Calculated properties

According to r2SCAN on r2SCAN+rVV10 geometries, a Ga atom (in Cl3GaHHfO2; bonded to 2 O, and to 2 O of the surface) of the adsorbed product of the step Ga-O-H* + HfCl4 → Ga-O-HfCl3* + HCl (earlier: GaMe3 binds at O-H and loses Me as CH4, then H2O replaces the grafted group's Me with OH, releasing CH4 (twice)) on low-cristobalite SiO2 (101) facet terminated by single silanols at 4.9/nm² (coverage 0.61 × 10¹⁴ cm⁻²) (remark: the product may have lower forms) has a Q_Bader of Ga (ground state) of 1.95 e, a final-state Bader charge of Ga, including the core-hole charge of 2.37 e and a Bader electrons gained by the adsorbate upon core-hole creation (overestimates the charge transfer) of 0.26.
According to r2SCAN+rVV10, a rearranged form of bare β-Ga2O3(010), after replacing 0.7 O per nm² by 2 Br each (1.37 nm² cell) (remark: a rebuilt layer, which a real surface needn't reach; from a provisional projection) has a mean Br-Ga ICOHP for added Br bonded to 2 Ga of -4.16 eV and an ICOBI bond index of the Br–Ga bonds, averaged over added Br with Ga coordination number 2 of 0.59.
At the a mean-field microkinetic model on r2SCAN+rVV10//rev-vdW-DF2 (worse than guessing on published processes) level, thermal ALD of Rh on Rh(111) from Rh(acac)(cod), then N2O (doses: 10 Pa for 2 s then 100 Pa for 10 s, with 5 s purges, acac: acetylacetonate, cod: 1,5-cyclooctadiene) (remark: this model missed its lab check; the model has no sink for the precursor's carbon, so any that stays limits growth; the slab's lower magnetic state isn't used) shows a minimum temperature of the ALD window, scanned from 50 to 400 °C of 325 °C.
According to r2SCAN ΔSCF, a metal with a share of the trapped electrons at an O vacancy holding one H (charge -1; with two electrons trapped on metals) in amorphous gallium zinc oxide with an atomic Ga:Zn ratio of 1:5 (remark: not checked against measurements; a learned potential made the glass; some sites may ionize in a larger cell; most sites are probably less stable than at charge +1) has a 1σ of the Zn 2p CLS (N = 9 sites with Zn as that atom) of 0.36 eV.
According to r2SCAN+rVV10//rev-vdW-DF2, Al(CH3)2ClI adsorbed at the Al-terminated γ-TiAl(110) surface (remark: the same calculation in rev-vdW-DF2 missed its lab check; the slab's lower magnetic state isn't used) has a formation energy relative to Al(s), CH4(g), HCl(g), HI(g) and H2(g) of -2.47 eV.
According to HISS, an O vacancy with added 2 H near the interface of amorphous SiO2 on amorphous InGaZnO4 (model 2) (0.5 Å into the amorphous InGaZnO4 from interface 1) (remark: one site in one model; includes a wider rearrangement of the stack; a lower structure may be missing; not checked against measurements) has a total binding energy with respect to 2 isolated H atoms (positive = stable), with the charge state held at +2 of 5.68 eV.
At the ωB97M-V//ωB97X-D3(BJ) level, the gas-phase dissociation InH2F⁺ (rearranged) → InHF⁺ + H (remark: not checked against measurements) shows an energy of dissociation at 0 K of 2.39 eV.
According to rev-vdW-DF2, the reaction CH2NH2* → CHNH2* + H* on Ir(111) has a r(C···H) of the scissile bond in the transition structure of 1.43 Å, an abs(ν_imag) at the TS, rigid slab of 686 cm-1, a net Bader charge of the adsorbate at the transition state of -0.01 e and a ZPVE correction to the forward barrier height of -0.14 eV.
According to optB86b-vdW on r2SCAN geometries, Si_Al in NiAl in Pm-3m, No. 221 (remark: not checked against measurements) has a defect formation energy of dissolved Si, chemical potentials fixed by bulk Si and bulk Al of 0.38 eV.
According to ωB97M-V//ωB97X-D3(BJ), the gas-phase dissociation SiMe2F(NHSiMe3) → SiMe2F + NHSiMe3 (remark: not checked against measurements) has a BDE at 0 K of 5.22 eV.
According to LAK on r2SCAN geometries, an O atom (of a hydroxyl; neighbours In at 2.14 Å (which has 5 O), In at 2.21 Å (5 O), In at 2.54 Å (6 O); H at 1.002 Å; 1.0 Å from the defect) at interstitial H (charge -1; as a hydroxyl; nearest metals In at 2.4 Å, In at 2.5 Å, In at 2.6 Å, Ga at 2.9 Å and In at 2.9 Å) in amorphous indium gallium oxide with an atomic In:Ga ratio of 3:1 (remark: such values missed their lab check; a learned potential made the glass; it may ionize in a larger cell; metals trap two of the electrons, and in HSE06 such forms are almost never as stable as charge +1) has a ¹⁷O C_Q of 4.67 MHz and a quadrupolar asymmetry parameter ηQ of 0.77.
At the transition-state theory on r2SCAN+rVV10 level, the reaction C4H7O* → C3H7* + CO* at a full inhibitor layer of butanoic acid (bound by nPrCOOH → C4H7O* + O* + ½ H2; 3.9 per nm²) on clean Mo(110) (1.54 nm² supercell) (remark: this method missed its lab check on layers' densities and losses; the products may lie far above their lowest places) shows a decadic logarithm of the reverse reaction rate constant, k in s⁻¹, at 250 °C of 12.8.
According to rev-vdW-DF2//r2SCAN+rVV10, the reaction Si-H* + MoO2Cl2 → Si-MoO2Cl* + HCl (with one of its O inserted into a bond of the surface) on H/Si(100)-(2×1) at one H per dimer atom (1.18 nm² supercell) (remark: r2SCAN+rVV10 missed its lab check on barriers; a lower, reacted state exists; a spin crossing wasn't calculated; a structure isn't fully relaxed; other bonds change too; the saddle may be that of another motion) has an Ea from the adsorbed state of 1.10 eV.
According to HSE06 + one-dimensional multiphonon theory, Cr_Ga in InGaZnO4 in P2/m, No. 10 (no cation disorder, net spin moment per supercell 2 μB in charge state +1 and 3 μB in charge state 0) (remark: other routes probably dominate; depends on where the coupling is taken; such values missed their lab check badly, and real capture can be far faster) has a direct multiphonon-emission cross section for conduction-band electron capture at 300 K, q = +1 of 2.2e-17 cm², a direct multiphonon-emission cross section for conduction-band electron capture at 150 K, q = +1 of 3.9e-17 cm², a direct multiphonon-emission cross section for conduction-band electron capture at 450 K, q = +1 of 1.5e-17 cm², a direct multiphonon rate coefficient for electron capture at T = 300 K into the defect with initial charge q = +1 of 5e-10 cm³/s and a local Arrhenius activation energy of the electron-capture cross-section σn at about 300 K, trap charge +1 before capture of -0.02 eV.
According to HSE06 ΔSCF, the mean line of the regular Hf atoms inside the amorphous HfO2 in a stack of amorphous HfO2 on amorphous In2O3 (remark: one small model of the interface) has an offset of the Hf 4f binding energy, referenced to the amorphous In2O3 VBM, from the vacuum-referenced value for HfF4 vapor of -11.40 eV.
According to HSE06-D3(BJ), the band of the antisymmetric Si-C stretch of CH3 bonded to Si (mixed with the rock of CH3 bonded to Si; 2 modes per cell) at the reacting site after the step O-H* + SiMe3Cl → O-SiMe3* + HCl on hydroxylated α-Al2O3(0001) surface with 15.3 bridging OH groups per nm² (cell area 1.4 nm²) (remark: such values missed their lab check in r2SCAN+rVV10; the product may have lower forms) has an intensity-weighted mean harmonic frequency of 676 cm-1.
According to r2SCAN, the Σ3 ATGB with boundary planes (11-1) and (-1-15) and tilt axis [1-10] in cubic rock-salt MgO (remark: not checked against measurements) has a work of separation of the interface of 2.10 J/m^2.
At the r2SCAN with HSE06 band edges level, Ge_Ti in rhombohedral BaTiO3 (remark: a further charge may be stable) shows a maximum stable charge state, q_max of 2 e and a lower end of the stable charge-state range of 0.00 e.
According to r2SCAN+rVV10 on rev-vdW-DF2 geometries, an ordered monolayer of the phosphonic acid C18H39O3P (R-PO(OH)2 → RPO3H* + H*, R = octadecyl, H* on a surface anion) on bare monoclinic HfO2(001) (2.53 molecules per nm², 2 per cell) (remark: not checked against measurements; protons moved, so the layer isn't quite the equation's product; includes a rearrangement of the surface) has an energy of reaction per attached molecule starting from the unfunctionalised substrate and the gas (negative if downhill) of -5.56 eV.
At the r2SCAN+rVV10//rev-vdW-DF2 level, the CH3CH2I adsorbate on Cu(111) (remark: the same calculation in rev-vdW-DF2 missed its lab check) shows an energy of adsorption (negative = exothermic) of -0.88 eV and a reaction energy to form it from the gases CH4, HI and H2 of 0.51 eV.
At the transition-state theory on optB88-vdW//r2SCAN+rVV10 level, the reaction N-H* + Ru(EtCp)(dmpd) → N-Ru(dmpd)* + EtCpH (Ru(EtCp)(dmpd) = (2,4-dimethylpentadienyl)(ethylcyclopentadienyl)ruthenium) on AlN(0001), with NH2 on three in four of the top Al atoms and NH3 on the rest (1.00 nm² cell, gas at 10 Pa) (remark: r2SCAN+rVV10 missed its lab check on sticking probabilities; an upper limit; crowded by its periodic images; the polar slab has an unscreened field; with estimated vibrations) shows a common logarithm of the net per-site reaction rate in s⁻¹ at 150 °C, competition from other reactions ignored of -27.7, a common logarithm of the net per-site reaction rate in s⁻¹ at 250 °C, competition from other reactions ignored of -22.7, a common logarithm of the net per-site reaction rate in s⁻¹ at 350 °C, competition from other reactions ignored of -19.2 and a common logarithm of the net per-site reaction rate in s⁻¹ at 450 °C, competition from other reactions ignored of -16.7.
According to detailed balance with unit sticking on rev-vdW-DF2, AlHCl2 adsorbed on Co(0001) (remark: this method missed its lab check on binding energies; a bond is so stretched that an adsorbate may be little more than its pieces; some starts fell apart, so it may be short-lived) has a base-10 logarithm of the desorption rate constant in s⁻¹ at 200 °C of -2.2, a base-10 logarithm of the desorption rate constant in s⁻¹ at 300 °C of 1.0 and a base-10 logarithm of the desorption rate constant in s⁻¹ at 400 °C of 3.2.
At the scalar-relativistic LDA level, the Ar + Pd system (two neutral atoms in free space) (lowest-energy electronic solution found, vs. two non-interacting atoms) (remark: not checked against measurements) shows a V(r = 0.25 Å) of 8739.2 eV, a V(r = 0.3 Å) of 5817.2 eV, a V(r = 0.35 Å) of 3999.1 eV, a V(r = 0.4 Å) of 2782.5 eV, a V(r = 0.45 Å) of 1999.1 eV and a V(r = 0.5 Å) of 1475.0 eV.
According to rev-vdW-DF2, CH3C(CH)NH2* → CH3C(CH)NH* + H* on the Si-terminated CoSi2(111) surface (remark: this method missed its lab check) has an intrinsic activation energy of the surface step, from the adsorbed reactant of 0.80 eV.